r2SCAN gives a (010) film of Mg5CdS6 (about 11 Å thick ({110} on the underlying cubic axes)) an ionisation energy of 5.15 eV.
PBEsol predicts that the (110) surface of In2PBi (I-42d) (4.5 Å film) has a specific surface energy of 0.38 J m-2.
BLYP gives ZrTi3V2C6 (C2/m) a D(E) averaged from about 0.4 eV below to about 0.4 eV above EF of 0.372 states/eV per atom.
PBEsol predicts that NbCo2(10-10) (P6_3/mmc) (film thickness 8.2 Å) has a computed electronic band gap of 0.00 eV. In experiments on bulk NbCo2 (MgCu2 type, Fd-3m), the band gap is 0 eV (a metal, no gap).